Simulation summary

HgCd2Zn2S5 [R3m], +3% biaxial strain in the (0001) plane | CHGNet 0.3.0 (machine-learned potential) | strain energy Es 6.517 meV atom⁻¹ | avg. in-plane stress (+ = tension) 1.439 GPa
BiSbSe₃, freestanding sheet, in-plane εxx = εyy = +4.8% | revPBE (remark: doubtful: it includes the strain energy of another functional's geometry) | strain energy Es -2.346 meV atom⁻¹
hexagonal Laves phase Fe₂Ti, ε_biax = +1% in the (112̄0) plane | EAM (force field) | strain energy Es 2.637 meV atom⁻¹ | avg. in-plane stress (+ = tension) 3.114 GPa
trigonal GeMg₄O₈Si [P3m1, trigonal], uniaxial strain ∥ [0001]: -1.6% | PET-MAD-S 1.6 (machine-learned potential) | strain energy Es 2.643 meV atom⁻¹ | tension-positive uniaxial stress -4.928 GPa
WMoS2Te2 [P-6m2], +1.8% shear strain between [11-20] and [1-100] | rev-vdW-DF2 | strain energy Es 0.442 meV atom⁻¹ | σ_shear 0.774 GPa
defect chalcopyrite Al₂HgSe₄ [I4̄, tetragonal], ε_biax = +3% in the (110) plane | PBEsol | strain energy Es 10.21 meV atom⁻¹ | avg. in-plane stress (+ = tension) 2.116 GPa
trigonal Ge₄SiSn [P3m1, trigonal], ε_biax = -2.25% in the (112̄0) plane | MACE-MPA-0 (machine-learned potential) | strain energy Es 9.853 meV atom⁻¹ | avg. in-plane stress (+ = tension) -2.908 GPa
rhombohedral potassium niobate [R3m, rhombohedral], uniaxial strain ∥ [0001]: -2% | LDA | strain energy Es 3.508 meV atom⁻¹ | tension-positive uniaxial stress -4.570 GPa
monoclinic W-Mo compound W₇Mo [C2/m, monoclinic], uniaxial strain ∥ [010]: -0.8% | SevenNet-l3i5 (machine-learned potential) | strain energy Es 0.766 meV atom⁻¹ | tension-positive uniaxial stress -1.887 GPa
OSSn₂, freestanding sheet, in-plane εxx = εyy = -2% | PET-MAD-S 1.6+D3(BJ) (machine-learned potential) | strain energy Es 4.453 meV atom⁻¹ | average in-plane stress (tensile positive) -0.912 N/m
tetragonal HfZr₃O₈ (hafnium zirconium oxide) [P4̄m2, tetragonal], uniaxial strain ∥ [110]: +1.6% | PET-OMat-S (machine-learned potential) | strain energy Es 3.551 meV atom⁻¹ | tension-positive uniaxial stress 6.203 GPa
tetragonal Cr₅B₃ (chromium boride) [I4/mcm, tetragonal], uniaxial strain ∥ [001]: -2.4% | PET-OMAD-S (machine-learned potential) | strain energy Es 6.705 meV atom⁻¹ | tension-positive uniaxial stress -10.03 GPa
monoclinic Co₂InSb (cobalt indium antimonide) [P2₁, monoclinic], uniaxial strain ∥ [001]: -1.5% | PET-MAD-S 1.6 (machine-learned potential) | strain energy Es 1.177 meV atom⁻¹ | tension-positive uniaxial stress -1.651 GPa
tetragonal PbSn₄S₅ (lead tin sulfide) [I4/mmm, tetragonal], +1.5% biaxial strain in (001), no Poisson relaxation | r²SCAN | strain energy Es 5.258 meV atom⁻¹ | avg. in-plane stress (+ = tension) 2.212 GPa
ScInAl2O6 [R3], -1% biaxial strain in the (11-20) plane | MACE-MPA-0 (machine-learned potential) | strain energy Es 1.966 meV atom⁻¹ | avg. in-plane stress (+ = tension) -3.101 GPa
tetragonal bismuth oxide bromide [P4/nmm, tetragonal], uniaxial strain ∥ [100]: +1.5% | optB88-vdW | strain energy Es 1.092 meV atom⁻¹ | tension-positive uniaxial stress 1.126 GPa